Calculated properties

Calculations on B2 AgCd (+2.4% uniaxial strain along [111], other dimensions held) with DFT (PBEsol) yield a bulk resistivity × MFP, basal plane of 9.030 10⁻¹⁶ Ω m², a ρ × λ parallel to the c axis of 8.771 10⁻¹⁶ Ω m², a strain-induced change in total energy of 4.553 meV/atom and a uniaxial stress (+ tensile, − compressive) of 2.972 GPa.

Calculations on NiAs-type IrSn (+0.8% biaxial strain in the (0001) plane) with DFT (PBEsol) yield a bulk resistivity × MFP, basal plane of 9.858 10⁻¹⁶ Ω m², a ρ × λ parallel to the c axis of 13.97 10⁻¹⁶ Ω m², a strain-induced change in total energy of 1.901 meV/atom and a mean in-plane stress σ<sub>∥</sub> (positive = tensile) of 1.910 GPa.

Calculations on alpha-Ti [P63/mmc] (at 1.5 GPa) with r2SCAN meta-GGA yield a bulk resistivity × MFP, basal plane of 13.01 10⁻¹⁶ Ω m² and a ρ × λ parallel to the c axis of 10.36 10⁻¹⁶ Ω m².

Calculations on bcc V (+0.5% uniaxial strain along [001]) with DFT (PBEsol) yield a bulk resistivity × MFP, basal plane of 3.371 10⁻¹⁶ Ω m², a ρ × λ parallel to the c axis of 3.408 10⁻¹⁶ Ω m², a strain-induced change in total energy of 0.141 meV/atom and a uniaxial stress (+ tensile, − compressive) of 0.783 GPa.

With r2SCAN meta-GGA, we obtain for RuVN<sub>2</sub> [P-6m2] (on the lattice of TaVN2) a bulk resistivity × MFP, basal plane of 8.233 10⁻¹⁶ Ω m² and a ρ × λ parallel to the c axis of 6.703 10⁻¹⁶ Ω m².

Calculations on hcp Ag (+1% biaxial strain in the (0001) plane, other dimensions held) with r2SCAN meta-GGA yield a bulk resistivity × MFP, basal plane of 8.442 10⁻¹⁶ Ω m², a ρ × λ parallel to the c axis of 8.844 10⁻¹⁶ Ω m² and a mean in-plane stress σ<sub>∥</sub> (positive = tensile) of 2.183 GPa.

Calculations on TiTaC<sub>2</sub> [P4/mmm] with DFT (PBEsol) yield a bulk resistivity × MFP, basal plane of 9.211 10⁻¹⁶ Ω m² and a ρ × λ parallel to the c axis of 9.120 10⁻¹⁶ Ω m².

Calculations on L10 TiAl (+3% biaxial strain in the (001) plane, other dimensions held) with optB88-vdW yield a bulk resistivity × MFP, basal plane of 8.683 10⁻¹⁶ Ω m², a ρ × λ parallel to the c axis of 11.44 10⁻¹⁶ Ω m² and a mean in-plane stress σ<sub>∥</sub> (positive = tensile) of 6.780 GPa.

Calculations on TiB<sub>2</sub> [P6/mmm] (on the lattice of MgB2) with r2SCAN meta-GGA yield a bulk resistivity × MFP, basal plane of 23.89 10⁻¹⁶ Ω m², a ρ × λ parallel to the c axis of 25.07 10⁻¹⁶ Ω m², a ν<sub>H</sub> of 0.069, a v<sub>L</sub> (polycrystal) of 10.26 km/s, a polycrystalline shear wave velocity of 6.981 km/s and a Debye temperature Θ<sub>D</sub> from the average sound velocity of 1068 K. In experiments on unstrained TiB2 (P6/mmm), the Poisson's ratio is 0.11 (ceramic, hot pressed), the longitudinal speed of sound is 11.3 km/s (ceramic, average over several tests, plate impact tests), the transverse speed of sound is 7450 m/s (ceramic, ultrasonic) and the Debye temperature is 807 K (calorimetric, low temperature, acoustic modes only convention, low-temperature heat capacity).

Calculations on HfTi2N3 [I4/mmm] with DFT (PBEsol) yield a bulk resistivity × MFP, basal plane of 5.954 10⁻¹⁶ Ω m², a ν<sub>H</sub> of 0.234, a v<sub>L</sub> (polycrystal) of 7.793 km/s, a polycrystalline shear wave velocity of 4.590 km/s and a Debye temperature Θ<sub>D</sub> from the average sound velocity of 699.7 K.

With DFT (PBEsol), we obtain for CoRuAl<sub>2</sub> [P4/mmm] (1 + 1 superlattice) a bulk resistivity × MFP, basal plane of 9.364 10⁻¹⁶ Ω m², a ρ × λ parallel to the c axis of 10.45 10⁻¹⁶ Ω m², a ν<sub>H</sub> of 0.257, a v<sub>L</sub> (polycrystal) of 7.058 km/s, a polycrystalline shear wave velocity of 4.036 km/s and a Debye temperature Θ<sub>D</sub> from the average sound velocity of 578.5 K.

Calculations on AlAg [R-3m] with DFT (PBEsol) yield a bulk resistivity × MFP, basal plane of 7.421 10⁻¹⁶ Ω m² and a ρ × λ parallel to the c axis of 11.79 10⁻¹⁶ Ω m².

With DFT (PBEsol), we obtain for rock-salt NbC (+1.5% uniaxial strain along [001]) a bulk resistivity × MFP, basal plane of 7.086 10⁻¹⁶ Ω m², a ρ × λ parallel to the c axis of 7.216 10⁻¹⁶ Ω m², a strain-induced change in total energy of 4.783 meV/atom and a uniaxial stress (+ tensile, − compressive) of 9.333 GPa.

With r2SCAN meta-GGA, we obtain for Heusler LiPd2Ge [Fm-3m] (-2% uniaxial strain along [001]) a bulk resistivity × MFP, basal plane of 7.616 10⁻¹⁶ Ω m² and a ρ × λ parallel to the c axis of 8.330 10⁻¹⁶ Ω m².

Calculations on NbTiN<sub>2</sub> [P-6m2] with r2SCAN meta-GGA yield a bulk resistivity × MFP, basal plane of 16.23 10⁻¹⁶ Ω m² and a ρ × λ parallel to the c axis of 7.074 10⁻¹⁶ Ω m².

With r2SCAN meta-GGA, we obtain for TiWRuCu [P4mm] a bulk resistivity × MFP, basal plane of 13.03 10⁻¹⁶ Ω m² and a ρ × λ parallel to the c axis of 46.62 10⁻¹⁶ Ω m².

With r2SCAN meta-GGA, we obtain for kotulskite (PdTe) (+1.5% biaxial strain in the (0001) plane, other dimensions held) a bulk resistivity × MFP, basal plane of 13.00 10⁻¹⁶ Ω m², a ρ × λ parallel to the c axis of 7.371 10⁻¹⁶ Ω m², a strain-induced change in total energy of 7.083 meV/atom and a mean in-plane stress σ<sub>∥</sub> (positive = tensile) of 3.338 GPa.

Calculations on WTaC2 [P3m1] with DFT (PBEsol) yield a bulk resistivity × MFP, basal plane of 17.46 10⁻¹⁶ Ω m² and a ρ × λ parallel to the c axis of 6.367 10⁻¹⁶ Ω m².

With r2SCAN meta-GGA, we obtain for TiGa<sub>3</sub> [P4/mmm] a bulk resistivity × MFP, basal plane of 9.675 10⁻¹⁶ Ω m² and a ρ × λ parallel to the c axis of 10.80 10⁻¹⁶ Ω m².

With r2SCAN meta-GGA, we obtain for anti-NiAs-type NbN a bulk resistivity × MFP, basal plane of 28.88 10⁻¹⁶ Ω m² and a ρ × λ parallel to the c axis of 20.10 10⁻¹⁶ Ω m².

With r2SCAN meta-GGA, we obtain for Pt [Fm-3m] (+3% biaxial strain in the (001) plane) a bulk resistivity × MFP, basal plane of 3.809 10⁻¹⁶ Ω m², a ρ × λ parallel to the c axis of 3.737 10⁻¹⁶ Ω m², a strain-induced change in total energy of 12.82 meV/atom and a mean in-plane stress σ<sub>∥</sub> (positive = tensile) of 4.145 GPa.

Calculations on hcp Mg [P63/mmc] (at 6 GPa) with RPBE yield a bulk resistivity × MFP, basal plane of 10.43 10⁻¹⁶ Ω m² and a ρ × λ parallel to the c axis of 9.235 10⁻¹⁶ Ω m².

With DFT (PBEsol), we obtain for B2 YZn [Pm-3m] (+2% biaxial strain in the (001) plane) a bulk resistivity × MFP, basal plane of 10.83 10⁻¹⁶ Ω m², a ρ × λ parallel to the c axis of 12.96 10⁻¹⁶ Ω m², a strain-induced change in total energy of 5.218 meV/atom and a mean in-plane stress σ<sub>∥</sub> (positive = tensile) of 1.901 GPa.

With DFT (PBEsol), we obtain for RuMo [R-3m] a bulk resistivity × MFP, basal plane of 4.122 10⁻¹⁶ Ω m² and a ρ × λ parallel to the c axis of 6.109 10⁻¹⁶ Ω m².

With r2SCAN meta-GGA, we obtain for Cu (-1.6% biaxial strain in the (001) plane) a bulk resistivity × MFP, basal plane of 6.558 10⁻¹⁶ Ω m², a ρ × λ parallel to the c axis of 6.437 10⁻¹⁶ Ω m², a strain-induced change in total energy of 2.727 meV/atom and a mean in-plane stress σ<sub>∥</sub> (positive = tensile) of -2.598 GPa.

With DFT (PBEsol), we obtain for Al<sub>3</sub>N<sub>2</sub>P [P3m1] a bulk resistivity × MFP, basal plane of 27.45 10⁻¹⁶ Ω m², a ρ × λ parallel to the c axis of 49.42 10⁻¹⁶ Ω m², a ν<sub>H</sub> of 0.313, an empirical-model Hv of 8.266 GPa, a v<sub>L</sub> (polycrystal) of 8.277 km/s and a polycrystalline shear wave velocity of 4.316 km/s.

Calculations on AuCu I (+0.5% biaxial strain in the (001) plane) with DFT (PBEsol) yield a bulk resistivity × MFP, basal plane of 7.577 10⁻¹⁶ Ω m², a ρ × λ parallel to the c axis of 8.709 10⁻¹⁶ Ω m², a strain-induced change in total energy of 0.278 meV/atom and a mean in-plane stress σ<sub>∥</sub> (positive = tensile) of 0.550 GPa.

With r2SCAN meta-GGA, we obtain for α-Sc a bulk resistivity × MFP, basal plane of 15.03 10⁻¹⁶ Ω m² and a ρ × λ parallel to the c axis of 5.077 10⁻¹⁶ Ω m².

Calculations on WMoGe2Si2 [P4/mmm] with r2SCAN meta-GGA yield a bulk resistivity × MFP, basal plane of 60.01 10⁻¹⁶ Ω m², a ρ × λ parallel to the c axis of 47.34 10⁻¹⁶ Ω m², a ν<sub>H</sub> of 0.162, a v<sub>L</sub> (polycrystal) of 6.847 km/s, a polycrystalline shear wave velocity of 4.347 km/s and a Debye temperature Θ<sub>D</sub> from the average sound velocity of 587.7 K.

Calculations on hcp Zn [P6<sub>3</sub>/mmc] (at 15 GPa) with DFT (PBEsol) yield a bulk resistivity × MFP, basal plane of 11.08 10⁻¹⁶ Ω m² and a ρ × λ parallel to the c axis of 6.287 10⁻¹⁶ Ω m².

Calculations on D022 TaAl<sub>3</sub> [I4/mmm] with DFT (PBEsol) yield a bulk resistivity × MFP, basal plane of 55.53 10⁻¹⁶ Ω m² and a ρ × λ parallel to the c axis of 40.94 10⁻¹⁶ Ω m².

Calculations on WSiC<sub>2</sub> [P3m1] with r2SCAN meta-GGA yield a bulk resistivity × MFP, basal plane of 16.68 10⁻¹⁶ Ω m² and a ρ × λ parallel to the c axis of 19.29 10⁻¹⁶ Ω m².